{"formula": "AuBiH2F2", "sg": "R3m, no. 160", "xc": "SevenNet-0+D3(BJ) (machine-learned potential)", "C11 [GPa]": 19.33, "C12 [GPa]": 70.31, "C13 [GPa]": 3.07, "C33 [GPa]": 31.28, "C44 [GPa]": -0.26}